Calculated properties

When a free-standing (110) film of 6 cation layers cut from tetragonal (P42/nmc) Hf0.5Zr0.5O2 (indexed on a 3.6 × 3.6 × 5.2 Å cell, Hf and Zr in alternate planes, with 1 HF taken up on each face per 26 Å² cell) is calculated with r2SCAN+rVV10 (remark: not checked against measurements; the bare film is only metastable; it may have no barrier to the lower form; only metastable), the ΔE_ads per HF vs. the bare slab (exothermic if negative) is -2.539 eV.
When the dissociation of adsorbed AlH(CH₃)₂ into adsorbed AlH(CH₃) and CH₃ on the Al/Co-terminated CoAl(110) surface bearing 6.6 CO per nm² (simulation cell of 0.91 nm² in the surface plane) is calculated with optB88-vdW//rev-vdW-DF2 (remark: this method puts whole depositions too far uphill), the surface reaction energy ΔE, each adsorbate in its own cell is -0.20 eV.
When AlN(0001), with NH2 on three in four of the top Al atoms and NH3 on the rest, after adsorbing 2.0 HCl per nm² (1.00 nm² cell) is calculated with rev-vdW-DF2//r2SCAN+rVV10 (remark: a rebuilt layer, which a real surface needn't reach; the polar slab has an unscreened field), the modification-induced vacuum level shift, measured against the potential deep inside the slab is 0.69 eV.
We ran HISS on the Ta_{Ga} defect in zinc blende gallium phosphide (N↑ − N↓ equivalent to 2 μB at q = 0 and 1 μB at q = -1) (remark: the spin is unsure; one charge would lose its carrier to a band; this method missed its lab check) and found that its acceptor ionization energy (-1/0) is 2.54 eV and its trap depth E_c − E_t (-1/0) is 0.00 eV.
When Ti on Hf's site next to interstitial N in monoclinic HfO2 (space group P21/c) (net spin 0 μB at charge -1 and 1 μB at charge -2, in a metastable form at charge -2) is calculated with DD-r2SCAN + one-dimensional multiphonon theory with HSE06 coupling (remark: one charge is never the lowest (negative U); one vibration describes it poorly; such values missed their lab check badly, and real capture can be far faster), the electron capture cross section by direct multiphonon emission at 300 K for the defect in charge state -1 is 2e-20 cm².
We ran r2SCAN-D4/SMD//B3LYP-D4 on In–Sb bond cleavage in In(OH)₂(H₂O)-SbH₂ (a cluster model of InSb) by HBr in aqueous solution (3 additional explicit water molecules, 1 M preassociated etchant, incoming ligand binds to the metal first) (remark: this method missed its lab check; includes the metal's uptake of water; the metal may hold too few waters) and found that its free energy of the pre-reaction complex with respect to the isolated reactants at 25 °C is -58.8 kJ/mol, its Gibbs energy change at 25 °C from the separated reactants to the first intermediate (bond uncleaved, metal bearing a new group other than water) is -75.7 kJ/mol, its relative Gibbs energy of TS2 (hydrogen transfer, 25 °C, separated reactants as zero) is 49.8 kJ/mol, its Gibbs free energy of the second intermediate (bond intact, new non-water ligand on the metal) relative to the separated reactants at 25 °C is 1.4 kJ/mol, its ΔG(TS3, In–Sb cleavage) vs. separated reactants at 25 °C is 20.5 kJ/mol and its Gibbs energy ΔG of the post-reactive complex relative to the reactants at infinite separation (25 °C) is -8.7 kJ/mol.
We ran HISS on a molecule of O₂ occupying an interstice in an amorphous oxide of In and Ga in the atomic ratio 1:1 (averaged over sites bordering voids) (remark: a learned potential made the glass; not checked against measurements; only 4 of 8 sites gave a value; it may sooner change its charge at most sites; a lower hop is often missed; one hop doesn't show how mobile it is; the sites that gave a value needn't be typical) and found that its minimum energy barrier for one O₂ hop to another site at charge 0 is 2.80 eV.
When Pd_6 on α-cristobalite SiO₂(101) with 4.9 F/nm² (most stable structure located, not reacted with the substrate) is calculated with GGA-PBEsol (remark: the same calculation in r2SCAN+rVV10 missed its lab check), the E_form per atom (vs. bulk metal) is 2.10 eV, the cluster binding energy per atom with respect to atoms in vacuum (> 0 if bound) is 2.35 eV and the fragmentation energy into adsorbed clusters of 3 and 3 atoms is 4.01 eV.
We ran HSE06 on C_{O}–Y_{Zr} in monoclinic zirconia (charge +2, spin 1/2, on the O site with 3 Zr at a mean 2.09 Å, about C1 symmetry, nucleus: Zr with 6 O at 2.07 to 2.24 Å and 1 C at 2.31 Å, 2.31 Å from the atom with the most spin) and found that its ⁹¹Zr nuclear quadrupole coupling constant (NQCC) is 37.2 MHz, its η_EFG is 0.32, its local spin population from Voronoi analysis is 0.117 electrons, its N_s↑ − N_s↓ in the atom's PAW sphere is 0.012 electrons, its local p-channel spin population (PAW-sphere projection) is 0.006 electrons and its integrated d spin density inside the atomic PAW sphere is 0.079 electrons.
When an O atom (bonded to 5 In; to 4 In without the defect; 2.82 Å from the defect) at an O vacancy (charge 0; the missing O was bonded to 4 In; nearest metals In at 2.0 Å, In at 2.1 Å, In at 2.2 Å, In at 2.6 Å and Ga at 3.5 Å) in amorphous In-Ga-Zn oxide (In:Ga:Zn = 3:1:2) is calculated with HSE06 on r2SCAN geometries (remark: such values missed their lab check; a learned potential made the glass; includes a lasting rearrangement of the glass), the nuclear quadrupole coupling constant C_Q of ¹⁷O is 1.59 MHz.
We ran rev-vdW-DF2 on the band of the C-H stretch of CH bonded to two C and Ru (5 modes per cell) at the reacting site after the step RuCp2 → Ru(C5H5)* + C5H5* on pristine Al(111) (lateral cell size 1.1 nm²) (remark: not checked against measurements; the product may have lower forms) and found that its IR band intensity per simulation cell (electric field along the surface normal) is 2.4 km/mol.
When an O atom (bonded to 1 In, 1 Ga and 1 Zn; 2.63 Å from the defect) at interstitial H (charge -1; as H on metal; nearest metals In at 1.9 Å, Ga at 1.9 Å, Zn at 2.6 Å, Ga at 2.8 Å and Zn at 3.1 Å) in amorphous In-Ga-Zn oxide (In:Ga:Zn = 1:4:1) is calculated with r²SCAN (remark: not checked against measurements; a learned potential made the glass; usually not the lowest form at this charge; includes a lasting rearrangement of the glass; without the cell's charged background, about 0.2 eV higher per unit of positive charge; with the core hole its sign may differ), the ΔE_B(O 1s, initial state) with respect to the pristine-film O average is -0.34 eV and the initial-state contribution to the O 1s binding energy shift, referenced to the same atom with no defect present is -0.37 eV.
We ran PBEsol (partly with r2SCAN force constants) + T-matrix and Boltzmann transport on the Niᵢ defect in zinc blende aluminum phosphide (charge-neutral) (remark: the same calculation in r2SCAN missed its lab check) and found that its lattice heat conductivity for 1 × 10¹⁷ defects per cubic centimetre at 300 K is 82.3 W/(m·K), its lattice thermal conductivity at 300 K for a defect concentration of 1 × 10¹⁸ cm⁻³ is 80.0 W/(m·K), its phonon thermal conductivity at 300 K and a defect density of 1 × 10¹⁹ cm⁻³ is 70.3 W/(m·K), its lattice thermal conductivity at 300 K for a defect concentration of 1 × 10²⁰ cm⁻³ is 44.1 W/(m·K) and its phonon thermal conductivity at 300 K and a defect density of 1 × 10²¹ cm⁻³ is 17.9 W/(m·K).
When the surface reaction Ti(CH₃)Cl₃_ad → Ti(CH₃)Cl₂_ad + Cl_ad on Al-terminated Al₃Ti(110) in the presence of 17.1 coadsorbed H per nm² (simulation cell of 1.4 nm² in the surface plane) is calculated with harmonic transition-state theory on optB88-vdW//rev-vdW-DF2 (remark: the same calculation in rev-vdW-DF2 missed its lab check on clean surfaces' barriers; the search may have missed a lower arrangement of the layer; any barrier to entering the layer is left out; may be too fast, as any rise to the separated fragments isn't counted), the log10(s_r) at 300 °C, with s_r the reactive sticking coefficient without blocking by the layer is 0.0.
When V_P at the P core of the Lomer edge dislocation in InP (indium phosphide) (space group F4̄3m) (Burgers vector 1/2⟨110⟩, line along ⟨110⟩, glide plane (001), core structure: 5/7 ring, one defect per 16.7 Å of line) is calculated with r²SCAN (remark: the crystal between the cell's cores is strongly sheared), the distance of the lowest-energy site from the dislocation core centre, charge state +1 is 3.4 Å and the excess Voronoi volume of its most stable site in the clean dislocation core, for charge state +1 is -10.0 %.
When one Kr atom in SnO₂ (amorphous) (at one cell's bottleneck, in a ring of 6 Sn and 6 O atoms, centred 1.59 Å from the nearest atom of the undisturbed glass, closest contact Kr to O 2.48 Å) is calculated with transition-state theory on r2SCAN+rVV10 (remark: not checked against measurements; a learned potential made the glass; bonds of the glass change; a lower path may be missing; uncertain by an order of magnitude or more; a real film may be far more permeable), the log10 permeability coefficient (mol m⁻¹ s⁻¹ Pa⁻¹) for that cell at 25 °C, dilute gas is -120.9, the log10 permeability coefficient (mol m⁻¹ s⁻¹ Pa⁻¹) for that cell at 200 °C, dilute gas is -81.6 and the log10 permeability coefficient (mol m⁻¹ s⁻¹ Pa⁻¹) for that cell at 400 °C, dilute gas is -61.7.
When the gas-phase oxidative addition Ir(EtCp)(CO) + H2O → IrH(EtCp)(OH)(CO) is calculated with ωB97X-D3(BJ), the r_O–H (broken bond, product geometry) is 2.47 Å, the residual O···H Mayer bond order in the product after cleavage of that bond is 0.00, the length of the newly formed Ir–O bond in the product is 2.03 Å, the Mayer bond order (MBO) of the newly formed Ir–O bond in the product is 0.75, the length of the newly formed Ir–H bond in the product is 1.58 Å and the Mayer bond order (MBO) of the newly formed Ir–H bond in the product is 0.88.
When the acid dissociation [Pt(NH₃)₃(H₂O)]²⁺ ⇌ [Pt(NH₃)₃(OH)]⁺ + H⁺ in water is calculated with ωB97M-V/SMD//B3LYP-D4 with no outer waters and a literature proton hydration energy (remark: this method missed its lab check; the method's mean absolute error on like measurements is 4.1 log units), the −log K_a at 25 °C is 3.1 and the ΔG° of reaction at 25 °C is 17.6 kJ/mol.
When gaseous Ti(NEtMe)4 (name: tetrakis(ethylmethylamido)titanium) is calculated with binary-encounter-Bethe (BEB) theory on G0W0 levels//ωB97X-D3(BJ) (remark: not checked against measurements), the Maxwellian EII rate coefficient at kT_e = 2 eV is 2.1e-15 m³/s, the Maxwellian EII rate coefficient at kT_e = 3 eV is 1.4e-14 m³/s, the Maxwellian EII rate coefficient at kT_e = 5 eV is 7.7e-14 m³/s and the Maxwellian EII rate coefficient at kT_e = 10 eV is 3.8e-13 m³/s.
When an In atom (bonded to 5 O; to 6 O without the defect; 2.87 Å from the defect) at an O vacancy holding two H (charge 0; as two H on metals; the missing O was bonded to 4 In; nearest metals In at 2.1 Å, In at 2.2 Å, In at 2.4 Å, In at 2.9 Å and In at 3.9 Å) in a-In₂O₃ is calculated with HSE06 on r2SCAN geometries (remark: such values missed their lab check, which had only other elements; a learned potential made the glass; the sign means little, as η is near 1), the ¹¹⁵In quadrupolar coupling constant C_Q is 265 MHz.
When gaseous NiS (name: nickel monosulfide) is calculated with binary-encounter-Bethe (BEB) theory on Hartree-Fock orbitals with an ωB97M-V threshold (remark: not checked against measurements), the Maxwellian EII rate coefficient at kT_e = 2 eV is 4.7e-16 m³/s, the Maxwellian EII rate coefficient at kT_e = 3 eV is 2.9e-15 m³/s and the Maxwellian EII rate coefficient at kT_e = 5 eV is 1.5e-14 m³/s.
We ran PBE0-D3(BJ) on the gas-phase reaction MoI4 + NH3 → MoI3(NH2) + HI (remark: not checked against measurements) and found that its ΔS of reaction at T = 298 K and p = 1 bar is 21 J/(mol K).
When V_As near the HfO₂/GaAs(110) interface (distance into GaAs from interface 1 of 0.9 Å, interface 1 being the upper (110) face of GaAs against HfO₂, neighbours 3 Ga + 1 Hf) is calculated with HSE06 (remark: one site in one model; a metastable level; includes a wider rearrangement of the stack; not converged with the cell's size; this method missed its lab check), the Fermi level above the amorphous HfO₂ VBM at which charge states 0 and -1 have equal formation energy is 3.99 eV and the trap depth below the conduction band of amorphous HfO₂, 0/-1 transition is 1.56 eV.
We ran r2SCAN+rVV10//rev-vdW-DF2 on HCOOH* dissociation to CHOH* and O* on the Ru(0001) surface at a Cp precoverage of 1.9 nm⁻² (simulation cell of 1.59 nm² in the surface plane) (remark: the same calculation in rev-vdW-DF2 missed its lab check on clean surfaces' barriers; any barrier to entering the layer is left out) and found that its energy of the activated complex relative to the reactant in the gas phase is -0.22 eV.